Simulation summary

GeSSe, freestanding sheet, -3% equibiaxial in-plane strain by PBE+D3(BJ) → avg. in-plane σ_2D (tension > 0) -2.842 N/m
VSn₃S₈, freestanding sheet, +0.75% equibiaxial in-plane strain by PBEsol (remark: doubtful) → avg. in-plane σ_2D (tension > 0) 0.691 N/m
arsenic (As), freestanding sheet, +2% equibiaxial in-plane strain by PBE+D3 → avg. in-plane σ_2D (tension > 0) 1.196 N/m
CdTeMoO₆, freestanding sheet, +1.5% equibiaxial in-plane strain by LDA → avg. in-plane σ_2D (tension > 0) 2.444 N/m